Calculated properties

[hybrid DFT (HSE06)] La5AgS8 (I-4), +1.6% biaxial strain in the (100) plane, other dimensions held: electron effective mass = 0.77 electron masses
[HSE06+D3] WMo2Se4Te2 (P3m1, #156), +2.4% strain applied along the [11-20] axis: electron effective mass = 0.56 electron masses
[rVV10] C28H10F8Se4 (P21/c) (remark: doubtful): electron effective mass = 3.88 electron masses
[rVV10] WS2 (P-6m2, #187): electron effective mass = 0.64 electron masses
[DFT (PBEsol)] ordered MgCu2Si0.5Ge0.5S3Se (Cm, #8), at 10 gigapascals: electron effective mass = 0.29 electron masses
[sX-LDA] CaSbNO2 (I4/mcm, #140): electron effective mass = 0.27 electron masses
[hybrid DFT (HSE06)] TlVF8 (Amm2), +2% uniaxial strain along [001], other dimensions held: electron effective mass = 0.55 electron masses
[r2SCAN-L] chalcopyrite AgAlTe2, ε_biax = +3% in the (100) plane: electron effective mass = 0.14 electron masses
[HSE06+D3] CBr3F3Ge (C2/m, #12): electron effective mass = 1.79 electron masses
[DFT (PBEsol)] BaAuF5 (P-1, #2) (remark: doubtful): electron effective mass = 2.12 electron masses
[DFT (PBEsol)] CaCu2SiSe3Te (Ama2): electron effective mass = 0.15 electron masses
[hybrid DFT (HSE06)] SiC (P3m1, #156): electron effective mass = 0.34 electron masses; vs measured: SiC (alpha, wurtzite, P63mc): electron mass = 0.6 m_e (300 K)
[DFT (r2SCAN)] Hf2CN4 (P-3m1), +1% biaxial strain in the (0001) plane: electron effective mass = 0.90 electron masses
[DFT (PBEsol)] K3SeO4F (I4/mcm, #140): electron effective mass = 0.66 electron masses
[DFT (r2SCAN)] Ga3Al2As5 (I-4m2), +1.5% uniaxial strain along [100]: electron effective mass = 0.09 electron masses
[mTASK] Ca2GaNbO6 (I4/m, #87) (remark: doubtful): electron effective mass = 2.17 electron masses
[DFT (r2SCAN)] ScIn6GaN8 (P3m1): electron effective mass = 0.10 electron masses
[DFT-LDA] K2NiF4-type Ca2GeO4 (I4/mmm, #139), (001) biaxial strain, ε∥ = +1.5%, ε⊥ = 0: electron effective mass = 0.45 electron masses
[PBEsol+D3] Al6Te2Se3S (P3m1, #156), ε_biax = +2% in the (0001) plane: electron effective mass = 0.44 electron masses
[hybrid DFT (HSE06)] CsNa2Sb (R-3m, #166): electron effective mass = 0.14 electron masses
[DFT (PBEsol)] Mg2CdS2Te (Cmc2_1, #36): electron effective mass = 0.19 electron masses
[r2SCAN+D3(BJ)] Sc4Sb2Se9 (Cm) (remark: doubtful): electron effective mass = 0.92 electron masses
[AM05] MgAlInSiO6 (R3, #146): electron effective mass = 0.36 electron masses
[TASK] AgInGeS4 (I-4): electron effective mass = 0.34 electron masses